With DFT-PBEsol, we obtain for L12 TaRh3 (Pm-3m) (-1.2% uniaxial strain along [001]) a lowest zone-center optical phonon frequency (negative if imaginary) of 130.3 cm-1. With PET-OMat-S (machine-learned potential), we obtain for ScAlN$_{2}$ (I4$_{1}$/amd) (at a pressure of 4 GPa) a mean atomic volume of 10.0 Å³/atom. With DFT-PBEsol, we obtain for TiPdZn$_{2}$ (Pmmn) (remark: without LO-TO splitting) a highest phonon wavenumber at q = 0 (without LO–TO splitting) of 277 cm-1. With DFT-r2SCAN, we obtain for Hf$_{2}$Zr$_{3}$Rh (R-3m) (constrained to the Hf$_{2}$Ti$_{3}$Rh lattice) a mean nearest-neighbour distance of 2.716 Å and a ⟨d⟩ from the Zr site to its 12 NNs of 2.906 Å. With DFT-r2SCAN, we obtain for NiPt2Au9 (C2/m) (+1.5% biaxial strain in the (001) plane) a distance from Ni to its farthest first-shell neighbor of 2.908 Å and a relative change in the (001) interplanar spacing of -1.983 %. With PET-OMAD-S (machine-learned potential), we obtain for ZnSiN$_{2}$ (I-42d) (remark: without LO-TO splitting) a highest phonon wavenumber at q = 0 (without LO–TO splitting) of 870 cm-1. With DFT-HSE06, we obtain for InGa$_{5}$As$_{6}$ (P3m1) (constrained to the InGa$_{5}$P$_{6}$ lattice) a calculated minimum direct band gap of 1.250 eV. Calculations on BaGa2Se2Te2 (Cccm) with DFT-PBEsol yield a Voigt–Reuss–Hill shear modulus of 15.61 GPa, a polycrystalline Young's modulus (Hill) of 39.27 GPa, a Voigt-Reuss-Hill Poisson ratio ν$_{VRH}$ of 0.258, a longitudinal sound velocity v$_{l}$ (polycrystalline) of 3.028 km/s and a polycrystalline shear wave velocity of 1.730 km/s. Calculations on In2Al4N5P (P3m1) with PET-OMat-S (machine-learned potential) yield a mean atomic volume of 13.8 Å³/atom. With DFT-PBEsol, we obtain for La2MgScNi4Ga4 (C2/m) a Sc–neighbour distance averaged over the 12 closest atoms of 2.771 Å and a Mg–neighbour distance averaged over the 12 closest atoms of 2.773 Å. With DFT-r2SCAN, we obtain for RuPt$_{2}$Ag (P4/mmm) a resistivity–mean free path product in the basal plane of 5.606 10⁻¹⁶ Ω m² and a c-axis resistivity scaling figure of merit (ρ$_{0λ}$) of 11.55 10⁻¹⁶ Ω m². With DFT-PBEsol, we obtain for NbW$_{2}$Mo (F-43m) (remark: without LO-TO splitting) a highest phonon wavenumber at q = 0 (without LO–TO splitting) of 249 cm-1. Calculations on CsBeAs (P-6m2) with PET-MAD-S 1.6 (machine-learned potential) yield a Voigt–Reuss–Hill shear modulus of 29.43 GPa, a polycrystalline Young's modulus (Hill) of 70.30 GPa, an energy relative to the C2/m phase of 93.48 meV/atom, a Voigt-Reuss-Hill Poisson ratio ν$_{VRH}$ of 0.194, a longitudinal sound velocity v$_{l}$ (polycrystalline) of 4.110 km/s and a polycrystalline shear wave velocity of 2.532 km/s. Calculations on FePt$_{2}$Cu (P4/mmm) with r²SCAN+rVV10 yield a net spin moment of 0.95 μ_B/atom. With DFT-HSE06, we obtain for K2NaIrH6 (Fm-3m) a calculated band gap of 3.84 eV. Calculations on ScGaAl2N4 (P-42m) (+1% biaxial strain in the (001) plane) with DFT-PBEsol (remark: without LO-TO splitting) yield a highest phonon wavenumber at q = 0 (without LO–TO splitting) of 694 cm-1. Calculations on ThOHBr (R-3m) with HSE06+D3(BJ) yield an incompressibility of 56 GPa. With DFT-PBEsol, we obtain for LiHfRhPb (F-43m) an incompressibility of 131 GPa. Calculations on Y$_{3}$RuAl$_{3}$Sn$_{2}$ (P-62m) (constrained to the Sc$_{3}$RuAl$_{3}$Sn$_{2}$ lattice) with OFR2 yield a calculated band gap of 0.00 eV. With DFT-HSE06, we obtain for Hf$_{3}$Zr$_{2}$TiAu$_{3}$Cu$_{3}$ (Cmm2) a calculated band gap of 0.00 eV. Calculations on Sc$_{2}$BAlN$_{4}$ (P3m1) with DFT-HSE06 yield a calculated minimum direct band gap of 3.700 eV. Calculations on Ca$_{2}$BiBr (R-3m) (under uniaxial strain of -1% in the [0001] direction) with r²SCAN+SOC yield a mean atomic volume of 32.7 Å³/atom. With PET-MAD-S 1.6 (machine-learned potential), we obtain for CaCd$_{2}$ZnTe$_{4}$ (R3m) (remark: doubtful: the cell is unstable against strain in DFT) an elastic constant C$_{44}$ of 3.33 GPa and a Voigt-Reuss-Hill Poisson ratio ν$_{VRH}$ of 0.399. Calculations on SrCaCdAsP (Cmc2$_{1}$) with LAK yield a conduction-band effective mass of 0.39 m0.